DFT results

Compound & System & Functional & Remark & a$_{iso}$(¹⁷O) [MHz] & ¹⁷O anisotropic HFCC A$_{aniso}$ (A∥ = A$_{iso}$ + 2A_aniso) [MHz] \\
\hline
bixbyite In$_2$O$_3$ & $\mathrm{Mg_{In}}$-$\mathrm{Si_{In}}$ associate, charge +1, spin 1/2, on the In site with 6 O at a mean 2.18 Å and the In site with 6 O at a mean 2.19 Å, about C1 symmetry, nucleus: O with 4 In at 2.13 to 2.23 Å, 2.67 Å from the atom with the most spin & r2SCAN on HSE06 geometries & a lower, rearranged state exists; in a test radical the isotropic part was over 25% off the all-electron value & -7.11 & -10.1 \\